formula	space group	functional	enthalpy of formation [eV/atom]
Ti2Sc2B5C	P-3m1	r²SCAN	-0.90
potassium titanium fluoride (KTiF5)	I212121	GGA-PBEsol	-3.33